DFT results

Q: What does r2SCAN give for N trapped at a vacancy in Mo (Im-3m) (N next to 5 Mo)?
A: The minimum N-Mo distance is 2.03 angstrom and the off-center displacement of N from the vacancy at the nearest ideal Mo site is 1.38 angstrom.